| formula | space group | theory | inverse range of the screening [Å⁻¹] |
|---|---|---|---|
| calcium peroxide | I4/mmm | a fit to the RPA's screening (on r2SCAN's bands) | 1.49 |
| CdAlSbSe | R3m | a fit to the RPA's screening (on r2SCAN's bands) | 1.14 |
| wurtzite zinc(II) sulfide | - | a fit to the RPA's screening (on r2SCAN's bands) | 1.29 |
| Cs2Te3 | Cmc21 | a fit to the RPA's screening (on r2SCAN's bands) | 1.06 |
| metamunirite (sodium trioxovanadate(V)) | - | a fit to the RPA's screening (on r2SCAN's bands) | 1.29 |
| CaSc2O4 | Pnma | a fit to the RPA's screening (on r2SCAN's bands) | 1.46 |
| marcasite-type ruthenium diarsenide | Pnnm | a fit to the RPA's screening (on r2SCAN's bands) | 1.43 |
| Sc2CdO4 | Fd-3m | a fit to the RPA's screening (on r2SCAN's bands) | 1.41 |
| Sr6N3I2Br | P-3m1 | a fit to the RPA's screening (on r2SCAN's bands) | 1.24 |
| Ga4HgAs4S | R3m | a fit to the RPA's screening (on r2SCAN's bands) | 1.20 |
| Pb2TeO5 | C2/c | a fit to the RPA's screening (on r2SCAN's bands) | 1.33 |
| barium hexaselenohypodiphosphate | P21/c | a fit to the RPA's screening (on r2SCAN's bands) | 1.19 |
| SrMg3GeN4 | Cm | a fit to the RPA's screening (on r2SCAN's bands) | 1.33 |
| beta-barium orthotitanate | - | a fit to the RPA's screening (on r2SCAN's bands) | 1.35 |
| geikielite (magnesium metatitanate) | - | a fit to the RPA's screening (on r2SCAN's bands) | 1.45 |
| BiAlCdTe | R3m | a fit to the RPA's screening (on r2SCAN's bands) | 1.10 |
| Al2CuAgO4 | P-6m2 | a fit to the RPA's screening (on r2SCAN's bands) | 1.41 |
| Li3MoO4 | I-42m | a fit to the RPA's screening (on r2SCAN's bands) | 1.39 |
| Tl3TaS4 | I-43m | a fit to the RPA's screening (on r2SCAN's bands) | 1.19 |
| Be2Si2As3P | C2 | a fit to the RPA's screening (on r2SCAN's bands) | 1.25 |
| La3InTe6 | P21/m | a fit to the RPA's screening (on r2SCAN's bands) | 1.20 |
| SnHf3O8 | P2 | a fit to the RPA's screening (on r2SCAN's bands) | 1.46 |
| AlCdSbTe | R3m | a fit to the RPA's screening (on r2SCAN's bands) | 1.13 |
| PbSi3O8 | P3221 | a fit to the RPA's screening (on r2SCAN's bands) | 1.30 |